First-principles data

[r²SCAN ΔSCF] InGaZnO4 in P2/m, Li on Zn's site next to Mg on Zn's site, Ga and Zn ordered in rows, charge -1, atom: O with 2 Ga at 1.87 Å, 1 Li at 2.03 Å and 1 Mg at 2.15 Å, 2.0 Å from the defect (remark: such values missed their lab check): O 1s core-level shift relative to the same site in the perfect crystal = -0.62 eV, ΔEB(O 1s) relative to the perfect-crystal O site average = -0.36 eV, initial-state contribution to the O 1s core-level shift relative to the same site in the perfect crystal = -0.85 eV, core-hole screening component of the oxygen 1s XPS chemical shift vs. the same crystallographic site in the defect-free crystal = 0.23 eV